Calculated properties

formula & space group & functional & remark & ΔE_mix vs. Amm2 Ta3W13 and Amm2 Nb3W13 [meV atom⁻¹] \\
\hline
TaNb2W13 & Amm2 & SG4 & doubtful: it includes the strain energy of another functional's geometry & 1.354 \\